Computed values

MoFeAl(100) slab (I4mm, No. 107), 4.2 Å thin film | PBE (remark: doubtful) | density of states within about 0.2 eV of the Fermi level: 1.227 states/eV per atom
In$_4$Te$_5$S (Cm, No. 8) | HSE06@PBE | calculated widest gap near the Fermi level: 1.280 eV | calculated gap between filled and empty levels: 1.280 eV